Computed values

GeSi2O6 in C2
functional: r2SCAN
theoretical smallest valence-to-conduction band separation at the same k-point: 5.30 eV